Neutral V<sub>Sr</sub> (site 1 of 2) in trigonal Sr<sub>3</sub>TiAl<sub>2</sub>O<sub>9</sub> (space group P-3m1, no. 164) (supercell of 45 atoms) was studied in hybrid DFT (HSE06), where its electronic density of states near the Fermi level (within about 0.4 eV) equals 0.452 states/eV per atom.
Within DFT-PBEsol, Ge<sub>Sb</sub> in rhombohedral Ti<sub>2</sub>SbS (space group R3m, no. 160) (substituted fraction x = 1/16) is found to have an electronic density of states near the Fermi level (within about 0.4 eV) of 0.646 states/eV per atom.
Within r2SCAN+D3(BJ)-ATM, neutral Ga<sub>i</sub> in triclinic Y<sub>8</sub>GaAl<sub>2</sub> (space group P-1, no. 2) (supercell of 33 atoms) is found to have an electronic density of states near the Fermi level (within about 0.4 eV) of 0.892 states/eV per atom.
tetragonal Pt<sub>2</sub>PdZn<sub>4</sub> (space group I4/mmm, no. 139) was studied in DFT (LDA), where its electronic density of states near the Fermi level (within about 0.4 eV) equals 0.291 states/eV per atom.
Within DFT-PBEsol, Mn substituting for Co in CoNi2Ga3 (space group P4/mmm) (1 in 4) is found to have an electronic density of states near the Fermi level (within about 0.4 eV) of 0.579 states/eV per atom, a spin polarization around the Fermi energy of 2.50 %, a net spin magnetisation per cell of 0.260 Bohr magnetons and a largest on-site spin moment of 0.351 Bohr magnetons.
Au substituting for Cu (next to 2 Cu and 10 Pd) in Pd5Cu3 (space group Cmmm) (1 in 12) was studied in hybrid DFT (HSE06), where its electronic density of states near the Fermi level (within about 0.4 eV) equals 0.509 states/eV per atom.
monoclinic Hf<sub>15</sub>B<sub>3</sub>C<sub>2</sub>N<sub>10</sub> (space group C2/m, no. 12) (near configuration) was studied in DFT-PBEsol, where its electronic density of states near the Fermi level (within about 0.4 eV) equals 0.225 states/eV per atom and its binding energy E<sub>b</sub> of the defect pair (negative for attraction) equals 0.058 eV.
tetragonal CaLaY<sub>2</sub>Ru (space group P4/mmm, no. 123) was studied in DFT-PBEsol, where its electronic density of states near the Fermi level (within about 0.4 eV) equals 1.079 states/eV per atom.
Within DFT (r2SCAN), a neutral Al vacancy in MgInAl (space group I4mm) (27-atom cell) is found to have an electronic density of states near the Fermi level (within about 0.4 eV) of 0.398 states/eV per atom.
Within DFT (r2SCAN), a neutral O interstitial in Mo4P3As5 (space group Cm) (36-atom cell) is found to have an electronic density of states near the Fermi level (within about 0.4 eV) of 0.316 states/eV per atom.
A vanadium substitutional on Ta in hexagonal TaWSSe<sub>3</sub> (space group P-6m2, no. 187) (substituted fraction x = 1/6) was studied in r2SCAN+rVV10, where its electronic density of states near the Fermi level (within about 0.4 eV) equals 0.237 states/eV per atom, its spin polarization around the Fermi energy equals -24.75 %, its net spin magnetisation per cell equals 4.828 Bohr magnetons and its largest on-site spin moment equals 1.570 Bohr magnetons.
Within DFT (r2SCAN), a neutral Rh-on-Al antisite (8-fold site) in RhAl3 (space group P42/mnm) (32-atom cell) is found to have an electronic density of states near the Fermi level (within about 0.4 eV) of 0.212 states/eV per atom.
Within r2SCAN+SOC, monoclinic Pt<sub>11</sub>Al<sub>5</sub> (space group P2/m, no. 10) is found to have an electronic density of states near the Fermi level (within about 0.4 eV) of 0.333 states/eV per atom.
Within AM05, Pt substituting for Ir in CrFe4Ir (space group F-43m) (1 in 4) (remark: doubtful) is found to have an electronic density of states near the Fermi level (within about 0.4 eV) of 0.933 states/eV per atom, a spin polarization around the Fermi energy of -11.35 %, a net spin magnetisation per cell of 26.12 Bohr magnetons and a largest on-site spin moment of 2.778 Bohr magnetons.
Within DFT (r2SCAN), Sr<sub>Ba</sub> in tetragonal BaZn<sub>2</sub>GeSi (space group I4mm, no. 107) (substituted fraction x = 1/5) is found to have an electronic density of states near the Fermi level (within about 0.4 eV) of 0.162 states/eV per atom.
Within DFT-PBEsol, hexagonal Fe<sub>3</sub>GaSi<sub>2</sub> (space group P6/mmm, no. 191) is found to have an electronic density of states near the Fermi level (within about 0.4 eV) of 0.629 states/eV per atom, a spin polarization around the Fermi energy of -55.55 %, a largest on-site spin moment of 1.412 Bohr magnetons, a magnetocrystalline anisotropy energy (MAE, easy axis positive) of 0.112 meV/atom, a magneto-crystalline anisotropy energy (MAE) per volume (positive values favour an easy axis) of 1.372 MJ/m³ and an orbital contribution to the magnetic moment of the most magnetic element of 0.050 Bohr magnetons.
Within hybrid DFT (HSE06), B<sub>N</sub> (next to 4 Ti and 2 Zr) in monoclinic HfZr<sub>2</sub>Ti<sub>3</sub>N<sub>6</sub> (space group P2/m, no. 10) (substituted fraction x = 1/12) is found to have an electronic density of states near the Fermi level (within about 0.4 eV) of 0.308 states/eV per atom.
tetragonal LaY<sub>3</sub>Au<sub>2</sub> (space group P4/mmm, no. 123) was studied in DFT (r2SCAN), where its electronic density of states near the Fermi level (within about 0.4 eV) equals 0.953 states/eV per atom, its shear modulus (VRH average) equals 27.18 GPa, its isotropic Young's modulus in the Voigt–Reuss–Hill (VRH) scheme equals 69.80 GPa, its elastic stiffness coefficient c<sub>11</sub> equals 98.61 GPa, its elastic stiffness coefficient c<sub>12</sub> equals 37.84 GPa and its elastic stiffness coefficient c<sub>13</sub> equals 35.36 GPa.
Within hybrid DFT (HSE06), Rh<sub>Pt</sub> in L12 PtCu<sub>3</sub> (substituted fraction x = 1/8) is found to have an electronic density of states near the Fermi level (within about 0.4 eV) of 0.328 states/eV per atom.
Mn substituting for Co (site 1 of 2) in BaCoO3 (space group R-3m) (1 in 6) was studied in DFT-PBEsol, where its electronic density of states near the Fermi level (within about 0.4 eV) equals 0.553 states/eV per atom, its spin polarization around the Fermi energy equals -47.55 %, its net spin magnetisation per cell equals 7.978 Bohr magnetons and its largest on-site spin moment equals 2.318 Bohr magnetons.
orthorhombic Ti<sub>3</sub>Mo<sub>2</sub>Si<sub>3</sub> (space group Amm2, no. 38) was studied in HISS, where its electronic density of states near the Fermi level (within about 0.4 eV) equals 0.449 states/eV per atom.
Within DFT-PBEsol, orthorhombic CaMg<sub>5</sub>ZnCu (space group Imm2, no. 44) is found to have an electronic density of states near the Fermi level (within about 0.4 eV) of 0.470 states/eV per atom and a maximum zone-centre phonon frequency ω<sub>max</sub> of the modelled cell of 282.6 1/cm.
AuCu4Mg4 (space group I4/mmm) was studied in hybrid DFT (HSE06), where its electronic density of states near the Fermi level (within about 0.4 eV) equals 0.259 states/eV per atom.
Neutral Mg<sub>i</sub> in trigonal SrMgZn (space group P31m, no. 157) (supercell of 27 atoms) was studied in TASK, where its electronic density of states near the Fermi level (within about 0.4 eV) equals 0.612 states/eV per atom.